DFT results

Q: What does r2SCAN+U+rVV10 give for RbSrFe2Br8 (No. 1)?
A: The mean Bader basin volume (Rb) is 29.9 Å³, the mean Bader basin volume (Sr) is 19.7 Å³, the mean Bader basin volume (Fe) is 13.1 Å³ and the mean Bader basin volume (Br) is 39.9 Å³.

Task: estimate the r2SCAN result for Ca3Co4Ga2 (No. 12).
Answer: mean Bader basin volume (Ca) 14.9 Å³, mean Bader basin volume (Co) 20.4 Å³ and mean Bader basin volume (Ga) 21.9 Å³

Task: estimate the r2SCAN+U result for Ce4NbO10 (No. 166).
Answer: mean Bader basin volume (Ce) 15.2 Å³, mean Bader basin volume (Nb) 9.3 Å³ and mean Bader basin volume (O) 12.4 Å³

Q: What does r2SCAN give for Zr4PdAs (No. 124)?
A: The mean Bader basin volume (Zr) is 18.8 Å³, the mean Bader basin volume (Pd) is 22.8 Å³ and the mean Bader basin volume (As) is 22.2 Å³.

Q: What does r2SCAN+rVV10 give for C14H14CoN8O2 (No. 14)?
A: The mean Bader basin volume (Co) is 9.2 Å³, the mean Bader basin volume (C) is 9.7 Å³, the mean Bader basin volume (O) is 18.4 Å³, the mean Bader basin volume (N) is 12.8 Å³ and the mean Bader basin volume (H) is 5.9 Å³.

Task: estimate the r2SCAN result for hexagonal Laves phase TbOs2.
Answer: mean Bader basin volume (Tb) 15.0 Å³ and mean Bader basin volume (Os) 19.3 Å³

Task: estimate the r2SCAN result for MgAg5Zn2Ga (No. 36).
Answer: mean Bader basin volume (Mg) 6.5 Å³, mean Bader basin volume (Ag) 19.2 Å³, mean Bader basin volume (Zn) 15.8 Å³ and mean Bader basin volume (Ga) 18.1 Å³

Task: estimate the r2SCAN result for CoPdAs6 (No. 12).
Answer: mean Bader basin volume (Co) 11.7 Å³, mean Bader basin volume (Pd) 17.5 Å³ and mean Bader basin volume (As) 20.0 Å³